Calculations on BaMgS2O8 (space group R-3, No. 148) with DFT-PBEsol yield a heat of formation of -2.20 eV per atom.
With SevenNet-0 (machine-learned potential), we obtain for SnPb2CGe2 (space group I-4m2, No. 119) (remark: doubtful: it relaxed to a cell whose proportions differ from the given one's by over 8%) a heat of formation of 0.67 eV per atom.
Calculations on Cs5Rb3Te4 (space group Pm, No. 6) with DFT-PBEsol yield a heat of formation of -1.01 eV per atom.
With DFT-PBEsol, we obtain for MgBeC4 (space group Cmmm, No. 65) a heat of formation of 0.68 eV per atom.
With DFT-r2SCAN, we obtain for TaAlCu4 (space group F-43m, No. 216) a heat of formation of 0.05 eV per atom.
With DFT (LDA), we obtain for Ag5AlF8 (space group C2/m, No. 12) (remark: doubtful: it includes the strain energy of another functional's geometry) a heat of formation of -1.71 eV per atom.
With DFT (LDA), we obtain for CaRu2Al3 (space group P4/mmm, No. 123) a heat of formation of -0.50 eV per atom.
With DFT-HSE06, we obtain for BaCaPtO3 (space group C2/m) a heat of formation of -2.09 eV per atom.
Calculations on LaYH4 (space group P4/nmm, No. 129) (2 + 2 superlattice) with r2SCAN+SOC yield a heat of formation of -0.76 eV per atom.
Calculations on LiPbSb (space group F-43m, No. 216) with vdW-DF3-opt2 yield a heat of formation of -0.17 eV per atom.
With LAK, we obtain for LiBSiS4 (space group I-4, No. 82) (remark: doubtful: it includes the strain energy of another functional's geometry) a heat of formation of -0.89 eV per atom.
With TM, we obtain for Al4PAsSb2 (space group Amm2, No. 38) a heat of formation of -0.20 eV per atom.
With r2SCAN+D3(BJ), we obtain for Sc2Ga2AlN5 (space group R3m, No. 160) a heat of formation of -1.26 eV per atom.
With DFT-PBEsol, we obtain for Zr3C2 (space group R3m, No. 160) a heat of formation of -0.78 eV per atom.
With r2SCAN+rVV10, we obtain for CrCu5 (space group Cmmm, No. 65) (remark: not the ground state) a heat of formation of 0.11 eV per atom.
With revTPSS, we obtain for Cs3AgTe (space group P6_3/m, No. 176) (remark: doubtful: it includes the strain energy of another functional's geometry) a heat of formation of -0.54 eV per atom.
With RPA@r2SCAN, we obtain for Hf3CN2 (space group P-3m1, No. 164) a heat of formation of -1.58 eV per atom.
With DFT-HSE06, we obtain for Ba2As2O7 (space group Imma, No. 74) a heat of formation of -1.77 eV per atom.
Calculations on SrLuO4 (space group Cm, No. 8) with DFT-PBEsol yield a heat of formation of -2.37 eV per atom.
With DFT-PBEsol, we obtain for Lu2Hf2O7 (space group C2/m, No. 12) a heat of formation of -3.48 eV per atom.
With MS2, we obtain for LaSnO (space group P4/nmm, No. 129) a heat of formation of -2.35 eV per atom.
Calculations on CaHgI2 (space group R-3m, No. 166) with AM05 (remark: doubtful: it includes the strain energy of another functional's geometry) yield a heat of formation of -1.21 eV per atom.
With rVV10, we obtain for Ir2SnGeSe8 (space group P-1, No. 2) a heat of formation of -0.25 eV per atom.
Calculations on TaNb2W2Mo (space group Amm2, No. 38) with DFT (LDA) (remark: doubtful: it includes the strain energy of another functional's geometry) yield a heat of formation of -0.07 eV per atom.
Calculations on CsRb2Na3As2 (space group R-3m, No. 166) with PBEsol+D3 (remark: doubtful: it includes the strain energy of another functional's geometry) yield a heat of formation of -0.32 eV per atom.
With rev-vdW-DF2, we obtain for BaAu2O4 (space group I41/a) a heat of formation of -1.26 eV per atom.
Calculations on LaIr3Rh2 (space group P6/mmm, No. 191) with MS-PBEl yield a heat of formation of -0.31 eV per atom.
With DFT-PBEsol, we obtain for Ta3Mo5 (space group C2, No. 5) a heat of formation of -0.15 eV per atom.
Calculations on YAlI4 (space group C2/m, No. 12) with DFT (LDA) yield a heat of formation of -1.36 eV per atom.
With r2SCAN+rVV10, we obtain for AlGaTe2 (space group Cm, No. 8) (remark: doubtful: it includes the strain energy of another functional's geometry) a heat of formation of -0.44 eV per atom.
With r2SCAN-L, we obtain for MgCd3SeTe3 (space group Cm, No. 8) a heat of formation of -0.69 eV per atom.
With TM, we obtain for IrAl3 (space group Pm-3n, No. 223) a heat of formation of -0.58 eV per atom.